Formula & Space group & Case & Theory & Remark & Result \\
\hline
Ta$_3$Nb$_2$C$_5$ & R-3m & uniaxial ε_[11-20] = +2%, ε$_⊥$ = 0 & PET-OMat-S (machine-learned potential) & - & energy relative to the unstrained cell 6.937 meV/atom; uniaxial stress, positive in tension 9.583 GPa \\
In$_4$P$_3$As & Cm & (001) in-plane biaxial strain of +1.5%, no out-of-plane cell relaxation & MACE-MPA-0 (machine-learned potential) & - & energy relative to the unstrained cell 5.213 meV/atom; mean in-plane stress, positive in tension 1.977 GPa \\
HfSiO$_4$ & Cmmm & biaxial ε$_∥$ = +2.4%, (001) plane & AM05 & - & energy relative to the unstrained cell 15.41 meV/atom; mean in-plane stress, positive in tension 10.09 GPa \\
ilmenite ZnSnO$_3$ & - & biaxial ε$_∥$ = +1%, (0001) plane & PET-OMat-S (machine-learned potential) & - & energy relative to the unstrained cell 2.272 meV/atom; mean in-plane stress, positive in tension 3.122 GPa \\
Mo$_2$GaC MAX phase & P6$_3$/mmc & biaxial ε$_∥$ = -1.2%, (0001) plane & PET-OMAD-S (machine-learned potential) & - & energy relative to the unstrained cell 1.788 meV/atom; mean in-plane stress, positive in tension -1.802 GPa \\
InAl$_3$O$_6$ & R3 & biaxial ε$_∥$ = +1.2%, (0001) plane & GGA-PBEsol & - & energy relative to the unstrained cell 3.852 meV/atom; mean in-plane stress, positive in tension 5.714 GPa \\
ReO3-type AlF$_3$ & - & biaxial ε$_∥$ = +2%, (001) plane & WC & - & energy relative to the unstrained cell 9.306 meV/atom; mean in-plane stress, positive in tension 6.032 GPa \\
MgScAlO4 & R3m & +1.5% biaxial strain in the (0001) plane, other dimensions held & GGA-PBE & - & energy relative to the unstrained cell 5.473 meV/atom; mean in-plane stress, positive in tension 5.400 GPa \\
rock-salt TiN & - & biaxial ε$_∥$ = -1%, (001) plane & PET-MAD-S 1.6 (machine-learned potential) & - & energy relative to the unstrained cell 3.790 meV/atom; mean in-plane stress, positive in tension -6.511 GPa \\
LiMnAs & P4/nmm & biaxial ε$_∥$ = -0.5%, (001) plane & PET-OMat-S (machine-learned potential) & - & energy relative to the unstrained cell 0.305 meV/atom; mean in-plane stress, positive in tension -0.615 GPa \\
Li$_2$ClF & P4/mmm & uniaxial strain ε = +3% along [100] & GGA-PBE & - & energy relative to the unstrained cell 2.154 meV/atom; uniaxial stress, positive in tension 1.974 GPa \\
graphite (C) & P63/mmc & +2% biaxial strain in the (0001) plane & GFN1-xTB (tight binding) & - & energy relative to the unstrained cell 30.20 meV/atom; mean in-plane stress, positive in tension 27.15 GPa \\
NbOBrI & - & sheet, +0.75% biaxial strain in its plane & MACE-MPA-0 (machine-learned potential) & - & energy relative to the unstrained cell 1.180 meV/atom; mean in-plane stress, positive in tension 0.681 N/m \\
Ag$_2$CuIn & P3m1 & biaxial ε$_∥$ = +1.5%, (0001) plane & GGA-PBEsol & - & energy relative to the unstrained cell 2.726 meV/atom; mean in-plane stress, positive in tension 1.883 GPa \\
α-Sb$_2$O$_3$ & - & (001) in-plane biaxial strain of +1%, no out-of-plane cell relaxation & r2SCAN+D3(BJ) & - & energy relative to the unstrained cell 0.293 meV/atom; mean in-plane stress, positive in tension 0.603 GPa \\
MgZnCl$_4$ & C2/m & biaxial ε$_∥$ = +0.8%, (100) plane & r2SCAN+D4 & doubtful: it includes the strain energy of another functional's geometry & energy relative to the unstrained cell 1.063 meV/atom \\
Hf$_3$ZrO$_8$ & P-42m & uniaxial ε_[001] = +2%, ε$_⊥$ = 0 & GGA-PBEsol & - & energy relative to the unstrained cell 4.013 meV/atom; uniaxial stress, positive in tension 5.688 GPa \\
Pb$_5$S$_4$Se & C2/m & biaxial ε$_∥$ = +3%, (001) plane & LDA & - & energy relative to the unstrained cell 15.79 meV/atom; mean in-plane stress, positive in tension 3.235 GPa \\
HfZrGe$_2$O$_8$ & I-4 & biaxial ε$_∥$ = +1%, (001) plane & GGA-PBE & - & energy relative to the unstrained cell 2.730 meV/atom; mean in-plane stress, positive in tension 4.331 GPa \\
W$_2$TiReS$_8$ & P3m1 & uniaxial strain ε = -1% along [11-20] & PBE+D3(BJ) & - & energy relative to the unstrained cell 1.032 meV/atom; uniaxial stress, positive in tension -1.661 GPa \\
Hf$_4$SSe$_6$Te & Pm & biaxial ε$_∥$ = -1.2%, (001) plane & PBE+D3(BJ) & - & energy relative to the unstrained cell 3.019 meV/atom; mean in-plane stress, positive in tension -1.619 GPa \\
half-Heusler HfNiSi & - & biaxial ε$_∥$ = -3%, (001) plane & SevenNet-0 (machine-learned potential) & - & energy relative to the unstrained cell 21.77 meV/atom; mean in-plane stress, positive in tension -7.370 GPa \\
Ge$_2$Si & Pmn2$_1$ & uniaxial strain ε = -1.5% along [001] & Tersoff (force field) & - & energy relative to the unstrained cell 1.700 meV/atom; uniaxial stress, positive in tension -1.658 GPa \\
Mg2Cd2S3Se & Cmmm & +2% biaxial strain in the (010) plane, other dimensions held & PBEsol+D3(BJ) & - & energy relative to the unstrained cell 9.398 meV/atom; mean in-plane stress, positive in tension 3.742 GPa \\
ZrTi$_3$N$_4$ & C2/m & uniaxial strain ε = +0.75% along [001] & GFN1-xTB (tight binding) & - & energy relative to the unstrained cell 0.510 meV/atom; uniaxial stress, positive in tension 2.229 GPa \\
TaNbW5Mo & R3m & -0.8% biaxial strain in the (0001) plane & GGA-PBEsol & - & energy relative to the unstrained cell 3.007 meV/atom; mean in-plane stress, positive in tension -3.645 GPa \\
InGaTe2 & I4/mcm & +3.6% biaxial strain in the (001) plane, other dimensions held & CHGNet 0.3.0 (machine-learned potential) & - & energy relative to the unstrained cell 6.607 meV/atom; mean in-plane stress, positive in tension 1.239 GPa \\
Co4NiSi10 & R-3m & +1.5% shear strain between [1-100] and [0001] & GFN1-xTB (tight binding) & - & energy relative to the unstrained cell 0.320 meV/atom; shear stress 0.505 GPa \\
LaAlTa$_2$O$_8$ & C2 & (100) in-plane biaxial strain of +2%, no out-of-plane cell relaxation & MACE-MPA-0 (machine-learned potential) & - & energy relative to the unstrained cell 8.401 meV/atom; mean in-plane stress, positive in tension 4.792 GPa \\
GaAl$_2$InO$_6$ & R3 & shear strain of +0.75% between the [1-100] and [0001] directions & GGA-PBEsol & - & energy relative to the unstrained cell 0.155 meV/atom; shear stress 0.683 GPa \\
HfZr3O8 & C222 & +2.25% biaxial strain in the (001) plane & GGA-PBE & - & energy relative to the unstrained cell 7.735 meV/atom; mean in-plane stress, positive in tension 3.805 GPa \\
ZrNiGe$_2$ & Pmn2$_1$ & biaxial ε$_∥$ = +0.5%, (001) plane & PET-OMAD-S (machine-learned potential) & - & energy relative to the unstrained cell 0.634 meV/atom; mean in-plane stress, positive in tension 1.283 GPa \\